Computed values

We ran Boltzmann equation in PET-MAD, on a structure that the potential relaxed and DFT didn't on CsRb$_2$TlRe$_4$Te$_8$Se$_2$ (space group R3) (temperature: 300) and found that its anisotropy factor κ$_{lat}$(max)/κ$_{lat}$(min) at T = 300 K from the BTE with MLIP force constants is 1.07, its MLIP-predicted mean relative line width of the phonon modes at 300 K from the Peierls-Boltzmann equation is 6.90 %, its fractional contribution of the wave-like channel to κ$_{ph}$ at T = 300 K from the BTE using a machine-learning potential (MLP) is 70.00 %, its MLIP-BTE ratio of four-phonon to total scattering for heat-conducting modes at T = 300 K is 16.0 % and its MFP below which phonons contribute 50% of κ$_{lat}$ at 300 K (ML potential, BTE) is 11.9 nm.